## Cu1 Ni1 Y2 in Amm2
DFT-HSE06 results
remark: without LO-TO splitting
top zone-centre optical mode: 188 cm-1

## Ti4Ni4In2BiSb in I-4
HSEsol results
theoretical direct band gap: 0.576 eV